Computed values

When takedaite (tricalcium diborate) is calculated with r²SCAN0, the net magnetic moment μ is 0.0 μ_B/atom.

We ran r2SCAN on TiGe (Pnma) (no spin) and found that its cell volume per atom is 16 A^3/atom.

When CsLi3Te2 (C2/m) is calculated with r2SCAN, the cell volume per atom is 31 A^3/atom.

When intermetallic RbAg₃Al₂ (No. 63) is calculated with anisotropic Eliashberg theory in r²SCAN, the anisotropic Eliashberg Tc (r2SCAN) is 0.0 K.

When bismuth copper iron oxide (Bi₂CuFeO₆) (No. 146) is calculated with HSE06 (remark: without scattering by spins, k-mesh untested), the BTE-calculated a-axis lattice thermal conductivity κL at T = 300 K at the HSE06 level is 3.50 W/mK, the κL along b at 300 K (BTE, HSE06) is 3.50 W/mK, the lattice thermal conductivity along the c axis at 300 K (BTE, HSE06) is 2.53 W/mK, the mean lattice contribution to the thermal conductivity at 300 K with all elements monoisotopic (Boltzmann equation, HSE06) is 3.18 W/mK and the κph at 300 K along the most thermally conductive direction, from the BTE at the HSE06 level is 3.50 W/mK.

When intermetallic SrNiRh (No. 74) is calculated with r2SCAN, the bulk modulus B0 is 98 GPa.

When hafnium zirconium nitride (Hf₅ZrN₆) (No. 12) is calculated with r2SCAN, the cell volume per atom is 12 A^3/atom.

We ran PBEsol on scandium nickel germanide (ScNi₂Ge) (No. 225) and found that its lowest principal resistivity ρ_min at 300 K (phonon scattering only) is 77.59 uOhm cm, its electrical resistivity anisotropy ratio (max/min) is 1.00, its resistivity due to phonon scattering at 77 K, calculated with Ziman's formula is 16.84 uOhm cm, its temperature coefficient of resistivity (TCR) due to electron-phonon scattering at 300 K is 0.343 % per K, its Drude relaxation time at 300 K is 4.1 fs and its plasma frequency (PBEsol) is 3.94 eV.

We ran r²SCANh on Sc₂Se₃O₁₀ (No. 14) and found that its enthalpy of formation is -1.9 eV/atom.

When manganese nickel arsenide (MnNi₂As) (No. 225) is calculated with r2SCAN, the cell volume per atom is 12 A^3/atom.

We ran Boltzmann equation in r²SCAN on SrZnPF (P4/nmm) and found that its r2SCAN BTE coherent share of κ_lat at 300 K is 3.48 %, its anisotropy factor κ_lat(max)/κ_lat(min) at T = 300 K from the BTE with the r2SCAN meta-GGA is 1.51, its minimum principal component of κph(300 K) from the BTE at the r²SCAN level is 4.46 W/mK, its ⟨Γ/ω⟩ (phonon BTE, r2SCAN, 300 K) is 2.10 % and its directionally averaged lattice contribution to the thermal conductivity at 300 K (DFT, r2SCAN) is 6 W/mK.

When tungsten molybdenum selenide (W₃MoSe₈) (No. 187) is calculated with r2SCAN, the r2SCAN electronic dielectric constant is 12.00.

We ran r²SCAN+U on scandium titanium vanadium oxide (ScTiVO₄) (No. 76) and found that its shear modulus of elasticity is 49.8 GPa and its elastic modulus (E) is 137 GPa.

We ran r2SCAN on intermetallic Sr₂Mg₅Ag₅ (No. 47) and found that its shear modulus of elasticity is 22 GPa and its elastic modulus (E) is 56 GPa.

We ran r2SCAN on NdZnSbO (P4/nmm) and found that its bulk modulus B0 is 70 GPa.

When yttrium tantalum boride (YTaB₄) (No. 55) is calculated with r²SCAN, from the optical spectrum, the Drude plasma frequency is 2.18 eV.

We ran r²SCAN+rVV10 on Mo₃Te₃Br (No. 148) and found that its shear modulus of elasticity is 12 GPa and its elastic modulus (E) is 32 GPa.

We ran r²SCAN, with independent particles on iron aluminum silicide (Fe₈Al₂Si) (No. 166) and found that its thin-film extinction coefficient (k) at λ = 193 nm is 1.75, its thin-film refractive index (n) at λ = 193 nm is 1.84 and its layer thickness d (OD = 3, λ = 193 nm) is 61 nm.

We ran r2SCAN on Mg2Cd3Se5 (Cmc21) and found that its algebraically smallest principal piezoelectric strain constant under a polar-axis field is -3.8 pC/N, its highest piezoelectric coupling k² for thickness-shear vibration is 3.0 %, its maximum effective transverse piezoelectric coefficient e31,f is 0.31 C/m², its max. harvester FoM e31,f²/ε is 1.3 GPa and its sensor FOM (clamped thin film) is 4.0 GV/m.

We ran r²SCAN+rVV10 on LaAsP (No. 14) and found that its calculated density is 5.67 g/cm^3, its energy relative to competing phases is 24 meV per atom and its cohesive energy per atom is 4.86 eV/atom.

When intermetallic Cs₁₂K₃Au₄ (No. 229) is calculated with r2SCAN, the width of the transparency window above the lowest plasmon is 0.10 eV, the width of the spectral range with hyperbolic behavior is 0.00 eV, the C* is 42.1, the CIE L* is 51, the a* (+ red, − green) is 26 and the CIE 1976 colour parameter b* is 33.

When Hf₄BN₃ (No. 221) is calculated with r2SCAN, the net magnetic moment μ is 0.0 μ_B/atom.

When trigonal barium disilicide (No. 164) is calculated with isotropic Eliashberg theory in r²SCAN, the Tc from the isotropic Eliashberg equations using r2SCAN with any SOC correction applied is 0.1 K.

We ran r2SCAN on CdGeTeO6 (P312) and found that its calculated density is 6.30 g/cm^3, its energy relative to competing phases is -41 meV per atom and its cohesive energy per atom is 4.14 eV/atom.